Simulation summary

AgNiSr₂ [Amm2, no. 38] by r2SCAN => DOS at EF 0.52 per eV per atom
Mn₆HfSi₆ [P6/mmm, no. 191] by r2SCAN => DOS at EF 0.21 per eV per atom
BaTaSe3 [P63/mmc] by r2SCAN+rVV10 => DOS at EF 0.25 per eV per atom
SnSc₃B [Pm3̄m, no. 221] by r2SCAN => DOS at EF 0.24 per eV per atom
Fe₃LaSi₂ [P6₃/mmc, no. 194] by r2SCAN => DOS at EF 0.51 per eV per atom
Ca₅Sb₂ [C2/c, no. 15] by r2SCAN+rVV10 => DOS at EF 0.43 per eV per atom
Ni₂Y₃Ge₄ [C2/m, no. 12] by r2SCAN => DOS at EF 0.44 per eV per atom
ZnSiP [Cm] by r2SCAN+rVV10 => DOS at EF 0.030 per eV per atom
NiRb₂Br₆ [Fm3̄m, no. 225] by r2SCAN+U+rVV10 => DOS at EF 0.51 per eV per atom
Ti7VN8 [Fm-3m] by r2SCAN => DOS at EF 0.36 per eV per atom
BiNiZr₃ [P2₁/m, no. 11] by r2SCAN => DOS at EF 0.60 per eV per atom
Sc3HfIn4 [Pmma] by r2SCAN => DOS at EF 0.52 per eV per atom
Mo₂Hf [I4/mmm, no. 139] by r2SCAN => DOS at EF 0.62 per eV per atom
AgRhSr [Imma, no. 74] by r2SCAN => DOS at EF 0.71 per eV per atom
Pt₆NbY [P4/mmm, no. 123] by r2SCAN => DOS at EF 0.17 per eV per atom
La6RhIr3 [P21/m] by r2SCAN => DOS at EF 0.53 per eV per atom